First-principles data

Co2ZrP2 (space group P-3m1, #164) (uniaxial [11-20] strain of +3%) was studied in HSE06, where its computed electronic band gap equals 0.00 eV.